Simulation summary

[Zn(CH$_4$N$_2$S)(H$_2$O)$_5$]²⁺ in aqueous solution, octahedral, singlet, ligand bound by 1 S; ligand, in any protonation state: thiourea
functional: ωB97M-V/SMD//B3LYP-D4 with no outer waters
WBI(Zn–S_ligand): 0.25
Zn–O$_w$ Wiberg bond index (min): 0.09
maximum zinc–water bond order (Wiberg): 0.10